Within r²SCAN+rVV10, trigonal CsSnSbTe3 (P3m1) is found to have a volume of 36.6 Å³ per atom.